r2SCAN+rVV10//rev-vdW-DF2 run on CHCHCHCHCHO adsorbed on Rh(111) (remark: the same calculation in rev-vdW-DF2 missed its lab check; the slab's lower magnetic state isn't used) finished: reaction energy to form it from the gases CH₄, H₂O and H₂ = 4.75 eV
optB88-vdW//rev-vdW-DF2 run on MoO(PhEt) adsorbed on Mo(110), PhEt: ethylbenzene (remark: the same calculation in rev-vdW-DF2 missed its lab check) finished: E_f (vs. Mo(s), CH₄(g), H₂O(g), H₂(g)) = 4.28 eV
DFT (r2SCAN) run on interstitial O in amorphous In-Ga-Zn oxide (In:Ga:Zn = 2:1:2), at a site where it rests at charge 0 as a peroxide ion, with O bonded to Zn at 1.99 Å, Zn at 2.05 Å, and O bonded to Ga at 2.10 Å, In at 2.24 Å, Zn at 2.25 Å, Fermi level at the conduction band minimum, against ½O2 (remark: a learned potential made the glass; not checked against measurements, and a related check on crystals missed; a single hole may be bound too weakly; one site in one model) finished: defect formation energy, q = -1 = 0.14 eV
RPBE//rev-vdW-DF2 run on AlCp adsorbed on Al-terminated θ-CuAl2(001) precovered with 10.9 Al per nm², 1.46 nm² cell (remark: the same calculation in rev-vdW-DF2 missed its lab check on clean surfaces) finished: formation energy (against AlCp(g)) = -1.08 eV
r2SCAN+rVV10//rev-vdW-DF2 run on Hf(NH₂)I₄ on Hf/N-terminated HfN(100) (remark: the same calculation in rev-vdW-DF2 missed its lab check; the program warned about an electronic state) finished: E_f (vs. Hf(s), HI(g), NH₃(g), H₂(g)) = -12.02 eV
DFT (r2SCAN) run on one added water molecule (whole or as two hydroxyls) in amorphous In-Ga-Zn oxide (In:Ga:Zn = 2:1:3), at a site beside a void where it rests at charge 0 as two hydroxyls, with O bonded to Zn at 2.08 Å, In at 2.20 Å, In at 2.30 Å, and O bonded to Zn at 2.00 Å, Zn at 2.01 Å, Zn at 2.31 Å, Fermi level at the conduction band minimum, against water vapour (remark: a learned potential made the glass; not checked against measurements, and a related check on crystals missed; without dispersion; one site in one model; includes a lasting rearrangement of the glass) finished: defect formation energy, q = 0 = -1.20 eV
HISS run on O at an interstitial site in low-density amorphous InGaZnO₄, ρ = 5.24 g cm⁻³, at a site where it rests at charge 0 as a peroxide ion, with O bonded to Ga at 1.94 Å, Ga at 1.97 Å, and O bonded to Zn at 1.97 Å, In at 2.34 Å, Fermi level at the conduction band minimum, against ½O2 (remark: a learned potential made the glass; not checked against measurements, and a related check on crystals missed; a single hole may be bound too weakly; one site in one model; includes a lasting rearrangement of the glass) finished: defect formation energy, q = -1 = -0.30 eV
RPBE//rev-vdW-DF2 run on Pt(CH₃) adsorbed on Si-terminated PtSi(011) (axes b < a < c) (remark: the same calculation in rev-vdW-DF2 missed its lab check) finished: formation energy referenced to solid Pt and gas-phase CH₄ and H₂ = 0.35 eV